Calculated properties

Task: estimate the rev-vdW-DF2 result for Ti3VC2P2 in P-6m2 (P-6m2 order with 15% unlike pairs) (remark: doubtful: it includes the strain energy of another functional's geometry).
Answer: energy relative to the P3m1 order 4.047 meV/atom